We ran ωB97M-V//ωB97X-D3(BJ) on gaseous Co(CH3NC(CH2)NCH3)(Me-amd) (Me-amd: N,N'-dimethylacetamidinate) (remark: a ground state's spin is unsure) and found that its energy of the triplet relative to the quintet is 4.9 kJ/mol.